DFT results

optB88-vdW gives a Ga substitutional on B in dichromium boride (Cr<sub>2</sub>B) (space group No. 140) (1 out of 8) (remark: doubtful: it includes the strain energy of another functional's geometry) a substitutional energy of 3.17 eV.
PET-OMat-S (machine-learned potential) predicts that a Fe substitutional on Al in Nb<sub>2</sub>WAlC<sub>2</sub> (space group No. 186) (1 out of 8) has a substitutional energy of 1.36 eV.
PET-OMat-S (machine-learned potential) predicts that a Bi substitutional on Cu in chalcopyrite copper indium telluride (1 out of 8) has a substitutional energy of 1.55 eV.
r2SCAN+SOC gives Sr substituting for Ca in CaGa4 (space group I4/mmm) (1 in 9) (remark: doubtful: it includes the strain energy of another functional's geometry) a substitutional energy of -0.25 eV.
vdW-DF3-opt1 predicts that a C substitutional on N in ordered Ti<sub>2</sub>Sn<sub>0.5</sub>Si<sub>0.5</sub>N (space group No. 187) (1 out of 8) (remark: doubtful: it includes the strain energy of another functional's geometry) has a substitutional energy of 1.66 eV.
PBEsol predicts that an In substitutional on Mg in CaMgP (space group No. 139) (1 out of 10) has a substitutional energy of 0.59 eV.
WC gives Ni substituting for Pd in PdCuAl2 (space group Fm-3m) (1 in 8) (remark: doubtful: it includes the strain energy of another functional's geometry) a substitutional energy of 0.46 eV.
PBEsol+D3(BJ) gives a Sn substitutional on Zn in orthorhombic perovskite zinc metagermanate (1 out of 8) (remark: doubtful: it includes the strain energy of another functional's geometry) a substitutional energy of 2.40 eV.
MACE-MPA-0 (machine-learned potential) gives a Ge substitutional on Al (next to 1 N) in In<sub>6</sub>Al<sub>2</sub>N<sub>5</sub>P<sub>3</sub> (space group No. 1) (1 out of 4) a substitutional energy of 1.87 eV.
r2SCAN-L gives Zr substituting for Nb in TaNbN (space group P-3m1) (1 in 8) (remark: doubtful: it includes the strain energy of another functional's geometry) a substitutional energy of -0.63 eV.
PBEsol predicts that a Ni substitutional on Ir (next to 10 Ir and 2 Mn) in MnIr<sub>8</sub> (space group No. 139) (1 out of 24) has a substitutional energy of 0.28 eV.
HSE06 gives a Bi substitutional on Pb (next to 6 Te) in Pb<sub>3</sub>Sn<sub>3</sub>SeTe<sub>5</sub> (space group No. 10) (1 out of 6) a substitutional energy of 1.17 eV.
GAM predicts that a Ni substitutional on Cu in Cu<sub>2</sub>HgSnS<sub>4</sub> (space group No. 121) (1 out of 8) (remark: doubtful: it includes the strain energy of another functional's geometry) has a substitutional energy of 0.62 eV.
MACE-MPA-0 (machine-learned potential) gives a P substitutional on Sb (8-fold site) in Zr<sub>5</sub>Sb<sub>4</sub> (space group No. 193) (1 out of 16) a substitutional energy of -1.85 eV.
mBEEF gives a Sn substitutional on Pd in cubic palladium diselenide (1 out of 8) (remark: doubtful: it includes the strain energy of another functional's geometry) a substitutional energy of 0.77 eV.
r2SCAN predicts that an As substitutional on Si (6-fold site) in TiTaSi (space group No. 157) (1 out of 9) has a substitutional energy of -0.04 eV.
LDA predicts that a Zn substitutional on Ni in SrCuNiP<sub>2</sub> (space group No. 119) (1 out of 5) (remark: doubtful: it includes the strain energy of another functional's geometry) has a substitutional energy of 1.05 eV.
SevenNet-0 (machine-learned potential) gives a Hg substitutional on Al in MnIr<sub>3</sub>Al<sub>2</sub> (space group No. 164) (1 out of 12) a substitutional energy of 3.49 eV.
BEEF-vdW predicts that a Bi substitutional on Cd (site 5 of 6) in MgCd<sub>6</sub>Se<sub>3</sub>Te<sub>4</sub> (space group No. 160) (1 out of 18) (remark: doubtful: it includes the strain energy of another functional's geometry) has a substitutional energy of 1.57 eV.
r2SCAN predicts that As substituting for S (site 4 of 4) in AgS2 (space group Cc) (1 in 24) has a substitutional energy of 1.18 eV.
PET-OMat-S (machine-learned potential) gives a Se substitutional on N in rocksalt yttrium nitride (space group No. 225) (1 out of 27) a substitutional energy of 1.27 eV.
rev-vdW-DF2 predicts that a Si substitutional on C in Zr<sub>3</sub>AlC<sub>2</sub> MAX phase (1 out of 16) (remark: doubtful: it includes the strain energy of another functional's geometry) has a substitutional energy of 2.68 eV.
PBEsol predicts that Ta substituting for Y (next to 4 P) in Y4AsP2 (space group P21/m) (1 in 16) has a substitutional energy of 2.98 eV.
vdW-DF-cx gives a Sb substitutional on Sn in K<sub>2</sub>SnHfSe<sub>4</sub> (space group No. 10) (1 out of 4) (remark: doubtful: it includes the strain energy of another functional's geometry) a substitutional energy of 1.01 eV.